- diamond (carbon), Mo interstitial ($\mathrm{Mo_{i}}$), charge-neutral: HSE (remark: from a small supercell, whose images affect the defect strongly) on-site force constant of Mo (softest direction) 61.0 eV/Å², on-site force constant of Mo (intermediate direction) 70.4 eV/Å², on-site force constant of Mo (stiffest direction) 81.8 eV/Å²